Simulation summary

1. Zr5Ti4 (#191): r2SCAN meta-GGA bulk modulus B 95 GPa
2. Pt3Te26 (C2/m), wavelength: 633, thickness: 10: r2SCAN meta-GGA plasma energy (minimum over polarisation directions) 0.68 eV, intermediate-to-maximum principal plasma frequency ratio 0.95, reflectance at 633 nm 57 %, LSPR quality factor −ε′/ε″ (λ = 633 nm) 0.29, L* value 80, a* -1
3. ScTiTe (Pnma): r2SCAN+rVV10 density ρ 5.97 g/cm^3, cohesive energy per atom 4.68 eV/atom, density of states at the Fermi level 0.585 per eV per atom
4. CoAl5Te3O18(100) surface (#12), without spin polarization: r2SCAN meta-GGA specific surface energy 1.62 J m⁻²
5. Cu2AsO4 (#62): r2SCAN+U formation enthalpy -1.06 eV/atom
6. Hf4CN3 (#221): r2SCAN, for the best-conducting or the mean polarisation lowest plasmon energy ħω_p (highest-conductivity or averaged polarization) 2.88 eV
7. Cs2WSe4 (Pnma): r2SCAN+rVV10 net magnetic moment μ 0.00 μB per atom
8. VSbO4 (#88): HSE06 with spin-orbit coupling where it matters, averaged at 300 K, over all directions ⟨mh*⟩ (HSE06) 0.93 m₀
9. Na2ThAs2 (#164): r2SCAN+rVV10 density ρ 5.45 g/cm^3, formation energy with respect to competing phases -12 meV per atom, cohesive energy per atom 3.98 eV/atom
10. chalcopyrite ZnSnSb2: r2SCAN+rVV10 hardening of the highest Raman-active phonon for 1% linear compression 11.0 cm^-1
11. Cr4Ti5GeO18 (#1): r2SCANh (remark: the magnetic order is undecided) largest local moment 2.40 Bohr magnetons, Js 0.25 T, energy by which FM order is favored over the best competing order -8 meV per magnetic atom
12. HgCd2(11-20) surface (#194): r2SCAN+rVV10 work function φ 4.20 eV